HSE06-D3(BJ)//r²SCAN+rVV10 predicts that the reaction Si* + F* + Hdmae(g) → Si(dmae)* + HF(g) (dmae = 2-dimethylaminoethoxide) at a top Si atom (originally bonded to 3 O and 1 F) on low-cristobalite SiO₂(101) with 4.9 F per nm² (1.63 nm² supercell) (remark: not checked against measurements) has an energy of reaction for ligand uptake of -0.06 eV.
r²SCAN predicts that an O atom (bonded to 2 In, 1 Ga and 1 Zn; 3.98 Å from the defect) at interstitial H (charge -1; as a hydroxyl; nearest metals In at 2.6 Å, Ga at 2.6 Å, Ga at 3.1 Å, In at 3.3 Å and Ga at 3.4 Å) in InGaZnO₄ in a low-density amorphous state at 5.53 g/cm³ (remark: not checked against measurements; a learned potential made the glass; metals trap two of the electrons, and in HSE06 such forms are almost never as stable as charge +1; without the cell's charged background, about 0.2 eV higher per unit of positive charge; with the core hole its sign may differ) has an initial-state O 1s core-level shift (CLS) from the mean O binding energy in the defect-free film of 0.18 eV and an O 1s binding energy shift in the initial-state approximation, relative to the same atom without the defect of -0.09 eV.
PBEsol + Landauer transport gives interstitial O at the (9 -5 -4 -3)/(-3 8 -5 -7) asymmetric grain boundary (77°) of hcp Ru (stability rank 85 (of 116 sites, from the most stable down) by ML interatomic potential, 1.09 solute atoms per nm² of area) (remark: the same calculation in r2SCAN missed its lab check on pure metals' clean boundaries; may depend on the cell's size) a change in specific resistance relative to the clean grain boundary of 0.132 fΩ m², a specific resistance of 0.838 fΩ m², an electron reflection coefficient R (mean), (9 -5 -4 -3) side incidence of 55.4 %, an electron reflection coefficient R (mean), (-3 8 -5 -7) side incidence of 58.7 % and a ballistic Landauer conductance per unit area of 0.6808 ×10¹⁵ S/m².
r²SCAN+rVV10 predicts that GeH₄ on hydroxylated monoclinic HfO₂(-111) with 2.3 terminal and 2.3 bridging OH per nm² (non-dissociative adsorption, θ = 0.76 nm⁻²) (remark: not checked against measurements) has an adsorbate binding energy Eb (more negative = stronger binding) of -0.47 eV.
detailed balance with unit sticking on r²SCAN+rVV10//rev-vdW-DF2 gives MoOBr₃(ads) on Mo(110) (remark: the same calculation in rev-vdW-DF2 missed its lab check on binding energies) a log10 of the desorption rate constant in s⁻¹ at 200 °C of -48.5, a log10 of the desorption rate constant in s⁻¹ at 300 °C of -36.7 and a log10 of the desorption rate constant in s⁻¹ at 400 °C of -28.5.